First-principles data

r²SCAN + SOC run on Gd2CF2 [P-3m1, no. 164] finished: magnetic anisotropy constant K = 0.45 MJ/m³, E_MAE = 0.11 meV per magnetic atom
r²SCAN + SOC run on Cr2TiSe4 [C2/m, no. 12] finished: magnetic anisotropy constant K = 0.15 MJ/m³, E_MAE = 0.045 meV per magnetic atom, anisotropy field = 0.59 T, magnetic hardness parameter = 0.67, upper bound on (BH)_max = 85 kJ/m³
r²SCAN + SOC run on YFeCo2 [R-3m, no. 166] finished: magnetic anisotropy constant K = -0.50 MJ/m³, E_MAE = -0.062 meV per magnetic atom
r²SCAN + SOC run on V4Mo3Mn [P4/mmm, no. 123] finished: magnetic anisotropy constant K = -0.29 MJ/m³, E_MAE = -0.067 meV per magnetic atom
r²SCAN + SOC run on ScMnSi [P4/nmm] finished: magnetic anisotropy constant K = 0.087 MJ/m³, E_MAE = 0.027 meV per magnetic atom
r²SCAN + SOC run on MoCo2Ru [P4/mmm, no. 123] finished: magnetic anisotropy constant K = 0.34 MJ/m³, E_MAE = 0.053 meV per magnetic atom
r²SCAN + SOC run on TiCrGeC [P-3m1, no. 164] finished: magnetic anisotropy constant K = -0.17 MJ/m³, E_MAE = -0.053 meV per magnetic atom
r²SCAN + SOC run on Ti2CrCu [P4/mmm, no. 123] finished: magnetic anisotropy constant K = -0.024 MJ/m³, E_MAE = -0.0087 meV per magnetic atom
r²SCAN + SOC run on Zr3Co2Zn9 [Immm, no. 71] finished: magnetic anisotropy constant K = 0.032 MJ/m³, E_MAE = 0.022 meV per magnetic atom
r²SCAN + SOC run on K2LiVBr6 [C2/m] finished: magnetic anisotropy constant K = 0.046 MJ/m³, E_MAE = 0.081 meV per magnetic atom
r²SCAN + SOC run on LaFe2Al5 [Immm, no. 71] finished: magnetic anisotropy constant K = 0.17 MJ/m³, E_MAE = 0.076 meV per magnetic atom
r²SCAN + SOC run on MnNiGa2 [P4/mmm, no. 123] finished: magnetic anisotropy constant K = 0.43 MJ/m³, E_MAE = 0.14 meV per magnetic atom
r²SCAN + SOC run on CaAgCrCl6 [P-31c, no. 163] finished: magnetic anisotropy constant K = 0.0018 MJ/m³, E_MAE = 0.0024 meV per magnetic atom
r²SCAN + SOC run on Cr2MnAl [Immm] finished: magnetic anisotropy constant K = 0.082 MJ/m³, E_MAE = 0.0094 meV per magnetic atom
r²SCAN + SOC run on Gd2(C3H2O6)3·6H2O [R32, no. 155] finished: magnetic anisotropy constant K = -0.012 MJ/m³, E_MAE = -0.021 meV per magnetic atom
r²SCAN + SOC run on CoPd8 [I4/mmm] finished: magnetic anisotropy constant K = 0.25 MJ/m³, E_MAE = 0.21 meV per magnetic atom, anisotropy field = 1.5 T, magnetic hardness parameter = 1.32, upper bound on (BH)_max = 37 kJ/m³
r²SCAN + SOC run on NbMnP [Pnma, no. 62] finished: magnetic anisotropy constant K = 0.12 MJ/m³, E_MAE = 0.030 meV per magnetic atom
r²SCAN + SOC run on CrCo2Ir [Cmcm, no. 63] finished: magnetic anisotropy constant K = 0.69 MJ/m³, E_MAE = 0.070 meV per magnetic atom, anisotropy field = 7.6 T, magnetic hardness parameter = 4.05, upper bound on (BH)_max = 11 kJ/m³
r²SCAN + SOC run on V2Fe2Co [Cmcm, no. 63] finished: magnetic anisotropy constant K = 0.21 MJ/m³, E_MAE = 0.016 meV per magnetic atom, anisotropy field = 0.63 T, magnetic hardness parameter = 0.61, upper bound on (BH)_max = 143 kJ/m³
r²SCAN + SOC run on GdB3O6 (gadolinium metaborate) [C2/c, no. 15] finished: magnetic anisotropy constant K = 0.095 MJ/m³, E_MAE = 0.058 meV per magnetic atom
r²SCAN + SOC run on PbInMoF6 [P-31c] finished: magnetic anisotropy constant K = 0.67 MJ/m³, E_MAE = 0.69 meV per magnetic atom, anisotropy field = 8.0 T, magnetic hardness parameter = 4.35, upper bound on (BH)_max = 9 kJ/m³
r²SCAN + SOC run on FeZn5 [Cmmm] finished: magnetic anisotropy constant K = 0.11 MJ/m³, E_MAE = 0.054 meV per magnetic atom
r²SCAN + SOC run on Mg2Ru5GaSi2 [P4/mbm] finished: magnetic anisotropy constant K = 1.01 MJ/m³, E_MAE = 0.23 meV per magnetic atom
r²SCAN + SOC run on FeNi5Pd6 [P2/m, no. 10] finished: magnetic anisotropy constant K = 0.14 MJ/m³, E_MAE = 0.023 meV per magnetic atom, anisotropy field = 0.50 T, magnetic hardness parameter = 0.59, upper bound on (BH)_max = 103 kJ/m³